Calculated properties

According to rev-vdW-DF2//r2SCAN+rVV10, the reaction HF(g) → HF(surface, split or whole) on initially bare α-quartz SiO2(0001), closed by siloxane bridges, after adsorbing 4.9 HF per nm² (1.44 nm² cell) (remark: not checked against measurements; a rebuilt layer, which a real surface needn't reach) has an average reaction energy from zero to this coverage of -1.34 eV and a mean energy of reaction for raising the coverage from 3.5 per nm² to this value of -1.52 eV. At the r2SCAN+rVV10 level, a Se vacancy near the interface of amorphous HfO2 on monolayer WSe2 (1.6 Å into the monolayer WSe2 from interface 1, at a site bonded to 3 W, Fermi level at the VBM of monolayer WSe2, against trigonal Se) (remark: one site in one model; not checked against measurements) shows a formation energy (q = 0) of 3.21 eV, a formation energy (q = -1) of 4.19 eV and a formation energy (q = -2) of 5.65 eV. According to rev-vdW-DF2//r2SCAN+rVV10, the reaction H(g) + Cl* → HCl(g) (abstraction by a radical) at a surface Ge atom next to Ge on chlorine-covered silicon (001) 2×1 surface (2.36 nm² supercell) (remark: r2SCAN+rVV10 missed its lab check on barriers) has an activation barrier relative to the adsorbed state of 0.02 eV, an apparent barrier referenced to separated reactants of -0.05 eV, a backward barrier from the adsorbed products of 1.28 eV and an energetic span δE, max(E_j − E_i) with state j after state i, desorption included of 0.28 eV. At the RPBE//rev-vdW-DF2 level, surface-bound SiClF on silicon-terminated C54-TiSi2(111) (remark: the same calculation in rev-vdW-DF2 missed its lab check) shows a ΔE_form (ref. HF(g), SiH4(g), HCl(g), H2(g)) of -1.71 eV. At the rev-vdW-DF2 level, SiH2(NEt2)2 adsorbed on Mo(110), with half a layer of O in threefold hollows (2×1) (0.55 intact molecules per nm²) (remark: at best metastable, as a reacted form is lower in r2SCAN+rVV10) shows a length of the shortest adsorbate-to-surface H-Mo bond of 1.95 angstrom. According to DFT (r2SCAN), zirconium-site silicon in monoclinic zirconium oxide [P2_1/c, monoclinic] (total magnetic moment 1 μB for q = -1 and 0 μB for q = -2) (remark: a lower electronic state was found; one charge would lose its carrier to a band; such values missed their lab check) has a ΔE_rel at q = -1, initial geometry q = -2 of 0.97 eV, a Huang-Rhys parameter for charge state -1, from the relaxed geometry of charge state -2 of 17, a ħΩ (charge -1, -1/-2 configuration coordinate) of 50 meV, a ΔE_rel at q = -2, initial geometry q = -1 of 0.65 eV, a Huang-Rhys parameter for charge state -2, from the relaxed geometry of charge state -1 of 13 and a ħΩ (charge -2, -1/-2 configuration coordinate) of 40 meV. According to rev-vdW-DF2 on r2SCAN+rVV10 geometries, the reaction B-O + H2O → B-OH + H-O of one molecule with one B-O bond in amorphous Si28B6P4O75 (BPSG, 3 B : 2 P : 14 Si) (at one 1.36 Å bond of the attacked BO3 unit, selected for low transition-state energy, the leaving O bridging 1 B and 1 Si at an angle of 160°) (remark: barely checked against measurements; the glass is a bond-switching model; probably about 0.2 eV too low, to judge by coupled cluster on molecules) has an E(TS) − E(free molecule) − E(empty glass) of 0.32 eV and an energy barrier relative to the most stable pre-reaction complex at the bond of 0.77 eV. At the ωB97X-D3(BJ) level, gaseous SnCl4(OH2)⁺ (doublet, cation of: aquatetrachlorotin) shows an E_ZPE of 0.809 eV, a lowest harmonic wavenumber ν̃_min of 60 cm^-1 and a highest harmonic frequency of 3852 cm^-1.